Computed values

Formula	Space group	System	Theory	Remark	Result
orthorhombic Ga₃Al₂AsBi₄	Imm2, orthorhombic	lattice parameters set to Ga₃Al₂AsSb₄ values	PBEsol	without LO-TO splitting	highest zone-center phonon 334 cm⁻¹
MgSeO4	Cmcm	-	HSE06	-	theoretical band gap 5.20 eV